First-principles data

crystal	system	theory	remark	result
Zn2SnO4 (P4122) doped with Ti on 3.12% of the Zn sites (7.7×10²⁰ cm⁻³)	periodic supercell, dopant charge state q = 0, site next to 6 O, undoped r2SCAN cell parameters, SOC not included	LAK on r²SCAN geometries	not checked against measurements	magnetic moment per dopant 0.99 μB; magnetic moment on Ti 0.87 μB; magnetic moment on Ti's neighbors -0.03 μB
2H-MoTe2 (space group P63/mmc) with Zr replacing 4.17% of the Mo atoms (5.4×10²⁰ cm⁻³)	bulk layered, fixed cell of the undoped crystal (r2SCAN+rVV10), periodic neutral dopants, C2v site, SOC excluded	TASK on r²SCAN+rVV10 geometries	not checked against measurements; another form is close in energy, and other methods may prefer it	magnetic moment per dopant 2 μB; magnetic moment on Zr 0.13 μB; magnetic moment on Zr's neighbors -0.18 μB
orthorhombic Pmc2₁ MgZnO2 with Mo at 1.3×10²¹ cm⁻³ on 6.25% of Zn sites	ordered alloy, periodic array of neutral dopants, at the undoped r2SCAN lattice, site symmetry 1, no spin-orbit coupling	TASK on r²SCAN geometries	not checked against measurements; another form is close in energy, and other methods may prefer it	magnetic moment per dopant 4 μB; magnetic moment on Mo 2.97 μB; magnetic moment on Mo's neighbors 0.16 μB
AlN (space group P63mc) doped with 1.3×10²¹ cm⁻³ Si (2.78% of the Al sublattice)	neutral dopant superlattice, lattice fixed at the undoped r2SCAN value, Cs site, without SOC	LAK on r²SCAN geometries	not checked against measurements; another form is close in energy, and other methods may prefer it	magnetic moment per dopant 1 μB; magnetic moment on Si 0.11 μB; magnetic moment on Si's neighbors 0.13 μB
β-Ga2O3 (C2/m) with Pb on 1.67% of the Ga sites (6.3×10²⁰ cm⁻³)	periodic array of neutral dopants, site beside 6 O, at the undoped r2SCAN lattice, site symmetry m, no spin-orbit coupling	r2SCAN meta-GGA	not checked against measurements; another form is close in energy, and other methods may prefer it	magnetic moment per dopant 1 μB; magnetic moment on Pb 0.33 μB; magnetic moment on Pb's neighbors 0.58 μB
AlN (space group P63mc) doped with 1.3×10²¹ cm⁻³ Se (2.78% of the N sublattice)	neutral dopant superlattice, lattice fixed at the undoped r2SCAN value, Cs site, without SOC	HSE06 on r²SCAN geometries	not checked against measurements	magnetic moment per dopant 1 μB; magnetic moment on Se 0.00 μB; magnetic moment on Se's neighbors 0.12 μB
AlP (F-43m) with Ge on 6.25% of the Al sites (1.5×10²¹ cm⁻³)	periodic array of neutral dopants, at the undoped r2SCAN lattice, no spin-orbit coupling	TASK on r²SCAN geometries	not checked against measurements; its carriers are neither clearly free nor bound	magnetic moment per dopant 0.86 μB; magnetic moment on Ge 0.17 μB; magnetic moment on Ge's neighbors 0.19 μB
substitutionally doped 2H-MoTe2 (P63/mmc, Nb on Mo, site fraction 12.5%, N_Nb = 1.6×10²¹ cm⁻³)	layered bulk, neutral dopants in a periodic supercell, undoped r2SCAN+rVV10 lattice parameters, without SOC	TASK on r²SCAN+rVV10 geometries	not checked against measurements	magnetic moment per dopant 0.43 μB; magnetic moment on Nb 0.04 μB; magnetic moment on Nb's neighbors -0.04 μB